In2O3 in the amorphous state, In atom (bonded to 6 O; 2.64 Å from the defect) at interstitial H (charge -1; as a hydroxyl; nearest metals In at 2.6 Å, In at 2.7 Å, In at 2.8 Å, In at 2.9 Å and In at 3.0 Å) by LAK on r²SCAN geometries (remark: such values missed their lab check, which had only other elements; a learned potential made the glass; metals trap two of the electrons, and in HSE06 such forms are almost never as stable as charge +1; includes a lasting rearrangement of the glass) → ¹¹⁵In quadrupolar coupling constant C_Q 172 MHz
gaseous RuO2H, name: hydridodioxoruthenium by B2GP-PLYP-D3(BJ)//ωB97X-D3(BJ) (remark: not checked against measurements) → first vertical ionization energy 10.24 eV, adiabatic IP (cation undergoes rearrangement) 9.28 eV, VEA 2.38 eV, adiabatic electron affinity EA_ad 2.72 eV, vertical detachment energy (VDE) of the anion 2.66 eV
reaction NH2OH + Ti(OH)3(NHTi(OH)3) → Ti(OH)3(ONH2) + Ti(OH)3(NH2) in aqueous solution, 1 M in pure H2O, no dissociation, no explicit solvent waters by DLPNO-CCSD(T)/CBS//B3LYP-D4 plus ωB97M-V/SMD solvation (remark: checked against only a few measurements) → ΔG at 25 °C -98.9 kJ/mol
ZrCp(NMe2)3 adsorbed on TiN(111), with a full layer of O in the places of the next N, undissociated, 0.68 molecules/nm² by r²SCAN+rVV10 (remark: an idealized termination; a bond of the surface opens) → q_ads (Bader, net) 0.31 e, Δφ upon adsorption -2.20 eV
bare NiSi(010), in the setting Pnma, whose b is the shortest axis, surface Ni atom (bonded to 4 Si, and to Cl of the adsorbate; 0.2 Å above the adsorbate-free surface's top heavy atom) beside reacted SiH2Cl2 (split into ClH2Si (on Ni and Si) and Cl (on Si)), coverage 0.89 per nm² by RPBE ΔSCF on r²SCAN+rVV10 geometries (remark: its lab check passed, but had no case like this; the thin slab distorts; the surface is metastable, as it has a lower form; its calibration, in a metal, may not carry over; other products may be lower) → Ni 2p3/2 core-electron binding energy (CEBE) from EF on a scale anchored to one measured line 852.77 eV
gaseous N,N'-diisopropyl-N'',N''-dimethylguanidine (Hguan), N atom (bonded to 2 C), free gas-phase molecule by HSE06 ΔSCF on r²SCAN+rVV10 geometries → N 1s XPS binding energy on the vacuum scale with single-line experimental calibration 402.71 eV, N 1s binding energy shift relative to N bonded to 3 H in gas-phase NH3 -2.81 eV
hydroxylated monoclinic HfO2(-111), with 2.3 terminal OH and 2.3 bridging OH per nm², band of the bend of OH bonded to two Hf (the 3rd highest in wavenumber of 4 such; one mode per cell) at the reacting site before the step (O)2HfCl2* + H2O → (O)2HfCl(OH)* + HCl (earlier: HfCl4 binds at O-H and loses Cl as HCl, then the grafted group loses Cl as HCl to another O-H), 1.3 nm² cell by GGA-PBEsol (remark: not checked against measurements) → infrared intensity per cell for polarization perpendicular to the surface 15 km/mol
interstitial H in amorphous In-Ga-Zn oxide (In:Ga:Zn = 1:2:1), mean over sites by HISS (remark: a learned potential made the glass; not checked against measurements; only 14 of 32 sites gave a value; in r2SCAN it would probably ionise first at some sites; a larger cell would probably lower r2SCAN's barrier at some sites) → lowest single-hop barrier from metal-bound H to hydroxyl, charge state -1 1.38 eV
amorphous In-Zn-O with In:Zn = 1:3, O atom (bonded to 4 Zn at 1.91 to 2.00 Å), non-defective cell, melt-quench realization 1 by HSE06 on r²SCAN geometries (remark: such values missed their lab check; a learned potential made the glass) → ¹⁷O C_Q 1.90 MHz
Zr(NMe2)4 adsorbed on hydroxylated hexagonal La2O3(0001), with 10.0 OH per nm², undissociated, 0.83 molecules/nm² by r²SCAN+rVV10 (remark: one of several forms of this termination; the surface is metastable, as it has a lower form) → q_ads (Bader, net) -0.08 e, vacuum level shift upon adsorption 0.98 eV
free pair of neutral sulfur and copper atoms, head-on approach along the lowest potential curve found, at the stated c.m. energy by scalar-relativistic r²SCAN (remark: not checked against measurements) → r_min at 1 eV 1.537 Å, r_min at 3 eV 1.471 Å, r_min at 10 eV 1.329 Å, r_min at 30 eV 1.132 Å, r_min at 100 eV 0.885 Å, r_min at 300 eV 0.687 Å
Zn on Ge's site in free-standing monolayer GeSe (puckered) by HSE (remark: a charge is only barely stable; such values missed their lab check) → (0/−) acceptor level above the valence band 1.85 eV, (0/−) acceptor level below the conduction band 0.05 eV, Fermi-level position of the 0/-1 charge-state transition, with the vacuum level as zero -3.26 eV
tin-doped ZrO2 in the polar Pca2_1 phase, Sn on 6.25% of cation sites, σ = 0, one Zr30Sn2O64 SQS supercell, coherent polarization reversal with polar/spacer layer exchange by r²SCAN+rVV10 (remark: not checked against measurements; another path to the same state is lower) → polarization reversal barrier 82.6 meV per formula unit
a 6-atom Ta cluster on bare α-Al2O3(0001), lowest form found, unreacted with the surface by HSE06+D3(BJ)//r²SCAN+rVV10 (remark: the same calculation in r2SCAN+rVV10 missed its lab check; the program warned about an electronic state; the flat form isn't level) → cluster binding energy per atom vs. separated adatoms on the surface (positive = bound) 2.26 eV, per-atom atomization energy of the supported cluster, to free atoms and the bare surface 5.93 eV, dissociation energy into adsorbed 4-atom and 2-atom clusters 4.30 eV
polar orthorhombic (space group No. 29) HfO2 co-substituted with Y (3.12% of cation sites) and Gd (3.12% of cation sites) plus compensating O-site vacancies (1.56% of O sites), σ = 0, one Hf30YGdO63 SQS supercell, coherent polarization reversal with polar/spacer layer exchange by r²SCAN+rVV10 (remark: this method missed its lab check; another path to the same state is lower; real films switch at far lower fields) → Ec,int from the path's maximum slope, forward direction 16.8 MV/cm, intrinsic coercive field for backward switching, from the steepest slope of the energy path 14.4 MV/cm
a-In–Ga–Zn–O with cation ratio In:Ga:Zn = 3:1:2, O atom (bonded to 2 In and 1 Ga; 3.11 Å from the defect) at interstitial H (charge -1; as H on metal; nearest metals In at 1.7 Å, Ga at 2.9 Å, In at 3.0 Å, In at 3.4 Å and In at 3.4 Å) by r²SCAN (remark: not checked against measurements; a learned potential made the glass; usually not the lowest form at this charge; without the cell's charged background, about 0.2 eV higher per unit of positive charge; with the core hole its sign may differ) → initial-state oxygen 1s core-electron binding energy minus its mean value in the film without defects -0.34 eV, initial-state O 1s core-level shift (CLS) from the same atom's binding energy in the pristine structure 0.09 eV
the Al vacancy on Al/Lu-terminated C15 Al2Lu(110), ideal cut, lowest-energy termination by GGA-PBEsol (remark: not checked against measurements; its lowest form is Al vacancy plus Al on Lu's site plus Lu on Al's site; this ideal face wouldn't be stable in equilibrium) → effective formation energy, measured from the perfectly stoichiometric bulk crystal at 300 °C 0.83 eV
Si(100)-(2×1) slab with one OH at the same end of every dimer in a row and one H at the opposite end, Xe atom (no bond to the surface) of reacted XeF2 (split into Xe (with no bond to the surface) and 2 × F (on Si)), coverage = 0.85/nm2 by HSE06 ΔSCF on r²SCAN+rVV10 geometries (remark: not checked against measurements; other products may be lower) → Xe 3d5/2 binding energy shift relative to Xe bonded to 2 F in gas-phase XeF2 -4.98 eV
As1 Ga1, Rh_Ga center by DD-RSH-CAM (remark: spin-orbit coupling matters here, and is left out; less sure for a partly filled d or f shell) → (+/0) donor level above the valence band 0.40 eV, (+/0) donor level below the conduction band 1.18 eV, (0/−) acceptor level above the valence band 0.82 eV, (0/−) acceptor level below the conduction band 0.75 eV
polar dissociation of an isolated Fe(CO)5 molecule to Fe(CO)4⁻ and CO⁺ by electron impact by ωB97M-V//ωB97X-D3(BJ) (remark: not checked against measurements; the double hybrid and the other functionals disagree) → reaction threshold energy from thermochemistry at 0 K 13.63 eV
aqueous conversion of [Zr(C2H3O2)(OH)3(H2O)2] (distorted octahedral, singlet, ligand bound by 1 carboxyl O) to [Zr(C2H3O2)(OH)3(H2O)] (octahedral, singlet, ligand bound by 2 carboxyl O), balanced by liquid water; ligand, in any protonation state: acetate by r²SCAN-D4/SMD//B3LYP-D4 with no outer waters (remark: not checked against measurements) → standard Gibbs energy change (ΔG°, 25 °C) 5.5 kJ/mol
amorphous In-Ga-O with In:Ga = 2:1, In atom (neighbours O at 2.15, 2.17, 2.21, 2.30, 2.42, 2.46 and 2.58 Å; nearest metal In at 3.08 Å; 4.04 Å from the defect) at an O vacancy (charge +1; the missing O was bonded to 4 In; nearest metals In at 1.9 Å, In at 2.1 Å, In at 2.3 Å, In at 2.5 Å and Ga at 3.4 Å) by HSE06 on r²SCAN geometries (remark: a learned potential made the glass; it may ionize in a larger cell; this form is never the stable one in HSE06) → s-orbital spin population in the atom's PAW sphere 0.006 electrons, α minus β p-electron population in the atom's PAW sphere 0.000 electrons, spin-up minus spin-down d occupation in the atom's PAW sphere 0.000 electrons
Pd2PbBi (Cm), r2SCAN structure, axes c < a < b by r²SCAN + spin-orbit coupling + Boltzmann transport with a constant mean free path (remark: not checked against measurements) → transverse orbital magnetoresistance Δρ/ρ at Bλ = 100 T nm (averaged over three axes) 2.4 %, transverse orbital magnetoresistance Δρ/ρ at Bλ = 1000 T nm (averaged over three axes) 50 %, longitudinal Lorentz-force magnetoresistance Δρ/ρ0 (three-axis mean, B × mean free path = 100 T nm) 1.1 %, longitudinal Lorentz-force magnetoresistance Δρ/ρ0 (three-axis mean, B × mean free path = 1000 T nm) 23 %
(321) twin boundary in θ-CuAl2 by LAK + Landauer transport (remark: the same calculation in r2SCAN missed its lab check on pure metals' clean boundaries; may include another fault beside the boundary) → specific resistance 1.18 fΩ m², mean electron reflectance 52.0 %, Landauer conductance per unit area 0.4399 ×10¹⁵ S/m²